{"formula": "Ga2SiTe", "sg": "I-42d", "xc": "strained cells' stresses (r2SCAN)", "longitudinal modulus M passed to AMSET [GPa]": 105}
{"formula": "BeZnSi2As4", "sg": "I-4", "xc": "AMSET without the carriers' screening of phonons (r2SCAN's bands fitted to HSE06's, with spin-orbit coupling)", "AMSET-calculated electron mobility μ_e at 600 K [cm² V⁻¹ s⁻¹]": 222, "peak n-type thermoelectric power factor S²σ at 600 K from AMSET [μW/(cm K²)]": 60.3, "n-type Seebeck coefficient S (10¹⁹ cm⁻³, 600 K, AMSET) [uV/K]": -392, "peak dimensionless figure of merit for electron carriers at 600 K with an assumed phonon thermal conductivity κ_ph": 1.73, "electron drift mobility along the second-best axis at T = 600 K from AMSET [cm² V⁻¹ s⁻¹]": 210, "inverse electron lifetime due to polar phonons in the impurity-free crystal at 600 K [per ps]": 18.3}
{"formula": "Ca3Al2GeAs(112) slab", "sg": "Imm2", "xc": "DFT (r2SCAN)", "specific surface energy [J/m2]": 0.6}
{"formula": "Ba3Sn2", "sg": "P4_32_12", "xc": "hybrid DFT (HSE06)", "computed band gap E_g [eV]": 0.8}
{"formula": "RbSrTaS4", "sg": "Pnma", "xc": "hybrid DFT (HSE06)", "computed band gap E_g [eV]": 3.2}
{"formula": "cubic BAs", "sg": "F-43m", "xc": "r2SCANh", "E_form [eV/atom]": -0.1}
{"formula": "pyrochlore La2Hf2O7", "sg": "Fd-3m", "xc": "r2SCAN+rVV10", "shear modulus G [GPa]": 96, "elastic modulus (E) [GPa]": 244}
{"formula": "RaCu2O3", "sg": "Cmmm", "case": "temperature: 300, mass of: Ra, mass: 40.1", "xc": "Boltzmann equation in r2SCAN+U, with Ra's mass set to 40.1", "remark": "without scattering by spins", "lattice thermal conductivity along the b axis at 300 K (BTE, r2SCAN+U) with the atomic mass of one element modified [W/m·K]": 9.65, "phonon thermal conductivity in the c direction at 300 K from the BTE with r2SCAN+U force constants and an artificial mass for one element [W/m·K]": 3.87}
{"formula": "Sb2Cl7F3", "sg": "C2", "xc": "HSE06 with spin-orbit coupling where it matters, at 300 K", "density of states effective mass for electrons m_de with the HSE06 hybrid functional [m₀]": 0.80}
{"formula": "Sc2Sn2O7", "sg": "C2/m", "xc": "DFT (r2SCAN)", "magnetic moment [μB per atom]": 0.0}
{"formula": "Mg2Si2AsP3", "sg": "C2", "xc": "r2SCANh, of the electrons alone, at long wavelengths", "optical anisotropy Δn": 0.054, "RI": 2.757}
{"formula": "Lu3Th", "sg": "P6_3/mmc", "xc": "r2SCAN, for the best-conducting or the mean polarisation", "remark": "above a zero of ε1 at 8.13 eV that is too damped to count", "energy ħω_pl of the lowest plasma resonance (highest-conductivity or mean polarisation) [eV]": 13.26}